Computed values

When Al2B2O9Sr3 (space group P-3m1) is calculated with DD-r2SCANH with spin-orbit coupling, the calculated band-gap energy is 6.50 eV.
When Ba2Mg2As2S (space group R-3m) is calculated with r2SCAN+rVV10, the bulk modulus is 49 GPa.
We ran r2SCANh on N2WZn (space group P6_3/mmc) and found that its volume is 9.8 Å³/atom.
When Sr3CrO5 (space group P4/nmm) is calculated with r2SCAN+U, the mass per unit volume is 4.33 g/cm³.
When Zr3Al2Ge (space group Cmcm) is calculated with r2SCAN, the formation enthalpy is -0.68 eV per atom.
We ran r2SCAN on the (0001) surface of CaO4Ta2 (space group P-6m2) and found that its surface energy is 1.12 J m⁻².
When the (0001) surface of AsCsNb2S2 (space group P-6m2) is calculated with r2SCAN+rVV10, the WF is 2.01 eV.
When Fe2MnS4 (space group I-4) is calculated with r2SCAN, the bulk modulus is 36 GPa.